Calculated properties

When reacted Hf(NEt2)4 (turned into C16H41HfN4 (with H from the slab, with no bond to the surface)) on Ru(0001) fully covered with fcc-site H (surface coverage 0.63 nm⁻²) is calculated with r2SCAN on r2SCAN+rVV10 geometries (remark: other products may be lower), the work function with the adsorbate is 3.00 eV.